V3W (space group Fm-3m) by r²SCAN => formation energy 0.0 eV atom⁻¹
Mg$_{4}$In$_{4}$SiTe$_{12}$ (space group I$\bar{4}$) by r2SCAN+rVV10 => formation energy -0.6 eV atom⁻¹
BaSc$_{6}$In$_{7}$Te$_{14}$ (space group R$\bar{3}$) by r2SCAN+rVV10 => formation energy -1.0 eV atom⁻¹
LiSr4BiTe3 (space group P-3m1) by r2SCAN+rVV10 => formation energy -1.7 eV atom⁻¹
Ni(HNO$_{3}$)(NO$_{3}$)$_{2}$ (space group Pc) by r2SCAN+U+rVV10 => formation energy -0.6 eV atom⁻¹
LiMg$_{3}$IrPtGa$_{2}$ (space group P3m1) by r2SCAN+rVV10 => formation energy -0.6 eV atom⁻¹
Cr$_{2}$Ge$_{3}$O$_{12}$ (space group C2/c) by r2SCAN+rVV10 => formation energy -1.7 eV atom⁻¹
Ba20Ca20Mg18Al3P39 (space group Cm) by LAK => formation energy -1.2 eV atom⁻¹